Calculated properties

Formula, System, Method, Remark, Enthalpy change for the reaction at 298 K [kJ mol⁻¹]
gas-phase reaction Al(N(CH3)2)2(Me-amd) → Al(CH3NCH2)(N(CH3)2)(Me-amd) + H, "Me-amd: N,N'-dimethylacetamidinate", RPBE//PBE0-D3(BJ), not checked against measurements, 340.7